At the r2SCAN+rVV10 level, TlYMgBr6 (P-31c) shows a field gradient Vzz (Tl) of -1.73 ×10²¹ V/m², a field gradient's asymmetry (Tl) of 0.00, a field gradient Vzz (Y) of 0.49 ×10²¹ V/m², a field gradient's asymmetry (Y) of 0.00, a field gradient Vzz (Mg) of -0.122 ×10²¹ V/m² and a field gradient's asymmetry (Mg) of 0.00. At the r2SCAN level, Sc2WIr5B2 (P4/mbm) shows a field gradient Vzz (Sc) of 1.18 ×10²¹ V/m², a field gradient's asymmetry (Sc) of 0.16, a quadrupole coupling size (Sc) of 6.28 MHz, a highest NQR line (Sc) of 1.34 MHz, a field gradient Vzz (W) of 4.08 ×10²¹ V/m² and a field gradient's asymmetry (W) of 0.00. At the r2SCAN level, Hf3Ti3CoTe2 (P-62m) shows a field gradient Vzz (Hf) of -18.5 ×10²¹ V/m², a field gradient's asymmetry (Hf) of 0.84, a quadrupole coupling size (Hf) of 1504 MHz, a highest NQR line (Hf) of 298 MHz, a field gradient Vzz (Ti) of -2.39 ×10²¹ V/m² and a field gradient's asymmetry (Ti) of 0.58. At the r2SCAN level, LaNiRhSnP (P4/nmm) shows a field gradient Vzz (P) of -0.08 ×10²¹ V/m² and a field gradient's asymmetry (P) of 0.00. At the r2SCAN+U level, Na2V(SO4)F3 (P-1) shows a field gradient Vzz (S) of -2.63 ×10²¹ V/m², a field gradient's asymmetry (S) of 0.93, a quadrupole coupling size (S) of 4.42 MHz and a highest NQR line (S) of 2.50 MHz. At the r2SCAN+rVV10 level, Ta2NiTe5 (Cmcm) shows a field gradient Vzz (Ni) of -3.04 ×10²¹ V/m², a field gradient's asymmetry (Ni) of 0.41, a quadrupole coupling size (Ni) of 11.9 MHz, a highest NQR line (Ni) of 6.12 MHz, a field gradient Vzz (Ta) of -10.2 ×10²¹ V/m² and a field gradient's asymmetry (Ta) of 0.12. According to r2SCAN, NiRhIr2 (I-4m2) has a field gradient Vzz (Ni) of -1.66 ×10²¹ V/m², a field gradient's asymmetry (Ni) of 0.00, a quadrupole coupling size (Ni) of 6.50 MHz, a highest NQR line (Ni) of 3.25 MHz, a field gradient Vzz (Rh) of 1.01 ×10²¹ V/m² and a field gradient's asymmetry (Rh) of 0.00. At the r2SCAN level, Y4Ru2Rh (R-3m) shows a field gradient Vzz (Ru) of -0.97 ×10²¹ V/m², a field gradient's asymmetry (Ru) of 0.00, a quadrupole coupling size (Ru) of 10.8 MHz, a highest NQR line (Ru) of 3.25 MHz, a field gradient Vzz (Rh) of 0.50 ×10²¹ V/m² and a field gradient's asymmetry (Rh) of 0.00. According to r2SCAN, Cu5AlSi2 (Pbam) has a field gradient Vzz (Al) of -0.88 ×10²¹ V/m², a field gradient's asymmetry (Al) of 0.13, a quadrupole coupling size (Al) of 3.11 MHz, a highest NQR line (Al) of 0.930 MHz, a field gradient Vzz (Si) of 0.60 ×10²¹ V/m² and a field gradient's asymmetry (Si) of 0.32. According to r2SCAN, Sc8FeAl2 (C2/m) has a field gradient Vzz (Fe) of -1.67 ×10²¹ V/m², a field gradient's asymmetry (Fe) of 0.95, a field gradient Vzz (Al) of 0.79 ×10²¹ V/m², a field gradient's asymmetry (Al) of 0.69, a quadrupole coupling size (Al) of 2.80 MHz and a highest NQR line (Al) of 0.780 MHz. According to r2SCAN, Ba2Ni2Sb2N (C2/m) has a field gradient Vzz (N) of -1.56 ×10²¹ V/m², a field gradient's asymmetry (N) of 0.55, a quadrupole coupling size (N) of 0.771 MHz and a highest NQR line (N) of 0.684 MHz. According to r2SCAN+U, NaNiInCl6 (P-31c) has a field gradient Vzz (Na) of -0.21 ×10²¹ V/m², a field gradient's asymmetry (Na) of 0.00, a quadrupole coupling size (Na) of 0.517 MHz, a highest NQR line (Na) of 0.258 MHz, a field gradient Vzz (Ni) of 0.12 ×10²¹ V/m² and a field gradient's asymmetry (Ni) of 0.00. At the r2SCAN level, BaSb2Xe5F22 (Fmmm) shows a field gradient Vzz (Ba) of 4.69 ×10²¹ V/m², a field gradient's asymmetry (Ba) of 0.40, a quadrupole coupling size (Ba) of 26.8 MHz, a highest NQR line (Ba) of 13.7 MHz, a field gradient Vzz (Sb) of 4.13 ×10²¹ V/m² and a field gradient's asymmetry (Sb) of 0.06. According to r2SCAN, ScTa2Al4 (I4/mmm) has a field gradient Vzz (Sc) of 1.21 ×10²¹ V/m², a field gradient's asymmetry (Sc) of 0.00, a quadrupole coupling size (Sc) of 6.44 MHz, a highest NQR line (Sc) of 1.38 MHz, a field gradient Vzz (Ta) of -26.5 ×10²¹ V/m² and a field gradient's asymmetry (Ta) of 0.00. According to r2SCAN, YIr2GeSi (P4/nmm) has a field gradient Vzz (Y) of 4.61 ×10²¹ V/m², a field gradient's asymmetry (Y) of 0.00, a field gradient Vzz (Ge) of -4.85 ×10²¹ V/m², a field gradient's asymmetry (Ge) of 0.00, a quadrupole coupling size (Ge) of 23.0 MHz and a highest NQR line (Ge) of 3.83 MHz. According to r2SCAN, double perovskite Ba2LuRuO6 has a field gradient Vzz (Ba) of 0.177 ×10²¹ V/m², a field gradient's asymmetry (Ba) of 0.00, a quadrupole coupling size (Ba) of 1.01 MHz, a highest NQR line (Ba) of 0.506 MHz, a field gradient Vzz (Lu) of -0.048 ×10²¹ V/m² and a field gradient's asymmetry (Lu) of 0.00. According to r2SCAN, Ba2MgAgAu (P4/nmm) has a field gradient Vzz (Mg) of -0.07 ×10²¹ V/m², a field gradient's asymmetry (Mg) of 0.00, a quadrupole coupling size (Mg) of 0.355 MHz, a highest NQR line (Mg) of 0.106 MHz, a field gradient Vzz (Ag) of -1.19 ×10²¹ V/m² and a field gradient's asymmetry (Ag) of 0.00. According to r2SCAN+rVV10, FrCuCrTe3 (P21/m) has a field gradient Vzz (Cr) of 0.86 ×10²¹ V/m², a field gradient's asymmetry (Cr) of 0.43, a quadrupole coupling size (Cr) of 3.13 MHz and a highest NQR line (Cr) of 1.61 MHz. At the r2SCAN level, Na4OIBr (I4mm) shows a field gradient Vzz (O) of 0.21 ×10²¹ V/m², a field gradient's asymmetry (O) of 0.00, a quadrupole coupling size (O) of 0.128 MHz, a highest NQR line (O) of 0.038 MHz, a field gradient Vzz (I) of 0.64 ×10²¹ V/m² and a field gradient's asymmetry (I) of 0.00. At the r2SCAN level, CaYAu6 (C2/m) shows a field gradient Vzz (Ca) of -0.27 ×10²¹ V/m², a field gradient's asymmetry (Ca) of 0.69, a quadrupole coupling size (Ca) of 0.269 MHz, a highest NQR line (Ca) of 0.055 MHz, a field gradient Vzz (Y) of 0.80 ×10²¹ V/m² and a field gradient's asymmetry (Y) of 0.28. According to r2SCAN, BaAlGe3 (Fmm2) has a field gradient Vzz (Ba) of -2.71 ×10²¹ V/m², a field gradient's asymmetry (Ba) of 0.28, a quadrupole coupling size (Ba) of 15.4 MHz, a highest NQR line (Ba) of 7.82 MHz, a field gradient Vzz (Al) of -0.11 ×10²¹ V/m² and a field gradient's asymmetry (Al) of 0.81. At the r2SCAN+rVV10 level, NaTlGaI3 (P21/m) shows a field gradient Vzz (Na) of -0.132 ×10²¹ V/m², a field gradient's asymmetry (Na) of 0.52, a quadrupole coupling size (Na) of 0.333 MHz, a highest NQR line (Na) of 0.174 MHz, a field gradient Vzz (Tl) of 7.06 ×10²¹ V/m² and a field gradient's asymmetry (Tl) of 0.98. According to r2SCAN, Sr2Sc2(B2O5)(BO3)2 (P-1) has a field gradient Vzz (Sr) of -2.30 ×10²¹ V/m², a field gradient's asymmetry (Sr) of 0.80, a quadrupole coupling size (Sr) of 17.0 MHz, a highest NQR line (Sr) of 2.68 MHz, a field gradient Vzz (Sc) of -1.72 ×10²¹ V/m² and a field gradient's asymmetry (Sc) of 0.76. According to r2SCAN+rVV10, BiRhS2 (P3m1) has a field gradient Vzz (Bi) of 49.5 ×10²¹ V/m², a field gradient's asymmetry (Bi) of 0.00, a quadrupole coupling size (Bi) of 505 MHz, a highest NQR line (Bi) of 84.2 MHz, a field gradient Vzz (Rh) of 4.71 ×10²¹ V/m² and a field gradient's asymmetry (Rh) of 0.00.